Simulation summary

Formula  Theory  Remark  Calculated band gap with tail states [eV]
amorphous In2O3 (in cells of 150 atoms)  HSE06 hybrid DFT  a learned potential made the glass; this method's gaps are too narrow, to judge by measurements; larger cells give narrower gaps  1.87